HSE06 on r2SCAN geometries predicts that a Zn atom (bonded to 4 O; to 5 O without the defect; 1.91 Å from the defect) at an O vacancy (charge +2; the missing O was bonded to 1 In, 1 Ga and 2 Zn; nearest metals Zn at 1.9 Å, Ga at 2.1 Å, Zn at 2.5 Å, In at 3.0 Å and Ga at 3.1 Å) in non-crystalline InGaZnO4 (remark: such values missed their lab check; a learned potential made the glass) has a quadrupole coupling C_Q of ⁶⁷Zn of 31.1 MHz. transition-state theory on r2SCAN+rVV10 gives the reaction O-H* + Ru(cymene)(chd) → O-Ru(cymene)(chd·H)* (Ru(cymene)(chd) = (1,3-cyclohexadiene)(p-cymene)ruthenium) at a full inhibitor layer of (dimethylamino)trimethylsilane (bound by SiMe3(NMe2) + H* → SiC3H9* + C2H7N; 2.8 per nm²) on amorphous SiO2 film surface with an areal OH density of 4.1/nm² (in-plane cell area 1.45 nm², pressure of the gas 10 Pa) (remark: not checked against measurements; a spectator ligand has slipped on or left its metal; one patch of a glass that a learned potential made; the slab has a lower form; with estimated vibrations) a Arrhenius activation energy of the reaction from the adsorbed state (250 °C) of 3.06 eV, a log10 of the prefactor of the reaction from the adsorbed state in s⁻¹ (250 °C) of 12.0, a log10 of the rate constant of the reaction from the adsorbed state in s⁻¹ (250 °C) of -17.6, a log10 of the reverse rate constant in s⁻¹ (250 °C) of 4.0 and a log10 of the forward rate per site in s⁻¹, ignoring the reverse reaction (250 °C) of -26.9.